1. Fe in Im-3m, cleavage through a sheet of Sn on Fe sites in the (110) plane, 4.55 Sn per nm² or 1 per 4 primitive cells of the plane, neutral cell, cut between atomic planes 1.97 Å apart: r2SCAN on rescaled PBEsol geometries (remark: not checked against measurements) change in unrelaxed cleavage energy per Sn atom with respect to the pristine crystal -1.25 eV, critical cleavage stress σc for rigid separation, estimated at the PBEsol peak-stress opening 29.8 GPa, relative change in peak traction with respect to the pure crystal, estimated at the PBEsol peak opening -10.0 %